DFT results

La3AgSnSe7 [P63]; HSE06; calculated E_g: 2.22 eV
alpha-PbBiVO5; r2SCAN (on a learned potential's structures, which DFT didn't relax again where its forces were small, with any size correction from that potential's own relaxations); migration energy E_m of Cu_i along the easiest route: 0.504 eV
ScCrGe2 [Pbam]; r2SCAN+rVV10; mass density: 6.08 g cm⁻³; decomposition energy ΔE_d (compound minus competing phases): -36 meV/atom; E_coh: 4.56 eV/atom; density of states at the Fermi energy: 0.34 per eV per atom
Cu3Au4(105) [I4/mmm]; r2SCAN; work function Φ: 4.87 eV
Tl2BeCl4 [P21/m]; r2SCAN+rVV10; enthalpy of formation: -1.48 eV/atom
Y3Co13B2 [P6/mmm]; r2SCAN; mass density: 7.60 g cm⁻³; decomposition energy ΔE_d (compound minus competing phases): 52 meV/atom; E_coh: 4.95 eV/atom; density of states at the Fermi energy: 0.91 per eV per atom
pseudowollastonite-type SrSiO3(10-1); band alignment in G0W0 (on r2SCAN's bands); G₀W₀ ionization energy (IE) of the lowest-energy facet: 9.20 eV; EA (G0W0): 1.32 eV
half-Heusler ScPtSb [F-43m]; r2SCAN+rVV10; mass density: 9.47 g cm⁻³; decomposition energy ΔE_d (compound minus competing phases): -250 meV/atom; E_coh: 5.67 eV/atom